(100)-oriented Ag3Pt surface in I4/mmm, tetragonal, 8.1 Å film / EAM (force field) / E_surf: 1.25 J/m²
(100)-oriented Al6Ni3PtCo2 surface in P2/m, monoclinic, 6.1 Å film / r2SCAN+rVV10 (remark: doubtful: it includes the strain energy of another functional's geometry) / E_surf: 2.22 J/m²
Cu2HgGeS3Se in Cm, (010) surface, 11.7 Å film / r2SCAN+SOC (remark: doubtful: it includes the strain energy of another functional's geometry) / E_surf: 0.50 J/m²
(110)-oriented CuIrO4 surface in I4_1md, tetragonal, 4.4 Å film / HISS (remark: doubtful: it includes the strain energy of another functional's geometry) / E_surf: 1.07 J/m²
(100)-oriented Al2BP2As surface in I-4m2, tetragonal, 7.3 Å film / DFT-PBEsol / E_surf: 0.84 J/m²
(11-20)-oriented Al3Pt2 surface in P-3m1, trigonal, 6.3 Å film / DFT-PBEsol / E_surf: 1.58 J/m²
SrCuSn2 in Cmcm, (001) surface, 6.8 Å film / DFT-HSE06 (remark: doubtful: it includes the strain energy of another functional's geometry) / E_surf: 0.75 J/m²
(100)-oriented Cu3Ir surface in P4/nmm, tetragonal, 5.4 Å film / SG4 (remark: doubtful: it includes the strain energy of another functional's geometry) / E_surf: 2.30 J/m²